DFT results

Q: What does r2SCAN meta-GGA give for BaCa₂Bi₂ [P3̄m1]?
A: The mass density is 5.17 g/cm^3 and the energy above the convex hull of competing phases is -54 meV atom⁻¹.

Task: estimate the r2SCAN meta-GGA result for Li₂CaCd₄P₄ [R3̄m].
Answer: mass density 4.59 g/cm^3 and energy of cohesion 2.72 eV/atom